Computed values

According to DD-r2SCAN, Br on O's site in monoclinic HfO2 in P21/c (in its lowest form at each charge) (remark: not checked against measurements) has a relaxation volume (charge +3, Fermi level at the valence band top) of 10.8 Å³, a relaxation volume (charge +3, Fermi level at the conduction band bottom) of 14.5 Å³, a slope of the formation energy with tensile biaxial strain in the (001) plane (charge +3, Fermi level at the valence band top) of -219 meV/% and a slope of the formation energy with tensile strain under uniaxial stress along [100] (charge +3, Fermi level at the valence band top) of -14 meV/%.
At the DD-r2SCAN level, the fluorine interstitial in indium gallium zinc oxide in P2/m (chemically ordered cations, lowest-energy relaxed structure in each charge state) (remark: not checked against measurements) shows a relaxation volume (charge 0) of 9.9 Å³.
According to DFT-HSE06, S on O's site next to a vacancy of O in α-Al2O3 in R-3c (in the lowest form on its migration path) (remark: a rival form or path lies close; not checked against measurements) has a relaxation volume (charge +2, Fermi level at the valence band top) of 15.9 Å³ and a relaxation volume (charge +2, Fermi level at the conduction band bottom) of 32.4 Å³.
At the DFT-r2SCAN level, substitutional calcium in elemental rhodium in Fm-3m shows a relaxation volume (216-site supercell) of 7.9 Å³, a distance from the defect atom to the nearest Rh atom of 2.76 Å and a Bader charge of the Ca defect atom of 1.20 e.
At the RPBE level, substitutional vanadium in aluminium (remark: the same calculation in PBEsol missed its lab check) shows a relaxation volume of -5.8 Å³, a slope of the formation energy with tensile biaxial strain in the (111) plane of 30 meV/% and a slope of the formation energy with tensile strain under uniaxial stress along [100] of 8 meV/%.
According to DFT-HSE06, the hydrogen-oxygen pair (H_i–O_i) in zinc-blende SiGe (ordered alloy, ground-state structure in each charge state) (remark: not checked against measurements) has a relaxation volume (charge -1, Fermi level at the valence band top) of 11.6 Å³, a relaxation volume (charge -1, Fermi level at the conduction band bottom) of 14.4 Å³, a slope of the formation energy with tensile biaxial strain in the (001) plane (charge -1, Fermi level at the valence band top, minimum over orientations) of -81 meV/%, a slope of the formation energy with tensile biaxial strain in the (001) plane (charge -1, Fermi level at the valence band top, maximum over orientations) of -75 meV/%, a slope of the formation energy with tensile strain under uniaxial stress along [110] (charge -1, Fermi level at the valence band top, minimum over orientations) of -88 meV/% and a slope of the formation energy with tensile strain under uniaxial stress along [110] (charge -1, Fermi level at the valence band top, maximum over orientations) of 10 meV/%.
According to DFT-r2SCAN, the silicon vacancy at the full screw dislocation in elemental silicon in Fd-3m (Burgers vector 1/2⟨110⟩, line along ⟨110⟩, core structure: glide set, reconstructed with a double period, one defect per 15.4 Å of line) has a relaxation volume (in the bulk, charge 0) of -21.2 Å³.
According to DFT-HSE06, a substitutional chromium impurity at the magnesium site in magnesium monoxide (ground-state configuration in each charge state) (remark: not checked against measurements) has a relaxation volume (charge +2, Fermi level at the valence band top) of 0.8 Å³ and a relaxation volume (charge +2, Fermi level at the conduction band bottom) of 21.4 Å³.